Calculated properties

With PBEsol, we obtain for wurtzite AlN with As on 4.17% of the anion sites (stress-free, Al48N46As2 cell, single domain) (remark: not checked against measurements) a piezoelectric stress coefficient e33 of 1.49 C m⁻², a piezoelectric stress coefficient e31 of -0.54 C m⁻², a piezoelectric stress coefficient e15 of -0.32 C m⁻² and a thin-film piezoelectric stress constant e31,f (clamped) of -0.97 C m⁻².
Calculations on La-doped polar orthorhombic Hf0.5Zr0.5O2 (Pca2₁) with La on 6.25% of cation sites and charge-compensating vacancies on 1.56% of O sites (one Hf15Zr15La2O63 quasi-random supercell as a single-domain (001) film, equibiaxial strain of 0%, Voigt axes set with 1 on the long axis and 3 on the polarization vector counted from the fluorite structure) with r²SCAN+rVV10 (remark: not checked against measurements) yield a piezoelectric stress coefficient e33 of -1.53 C m⁻², a piezoelectric stress coefficient e31 of -1.59 C m⁻², a piezoelectric stress coefficient e32 of -1.72 C m⁻², a piezoelectric stress coefficient e15 of -0.30 C m⁻² and a piezoelectric stress coefficient e24 of 0.62 C m⁻².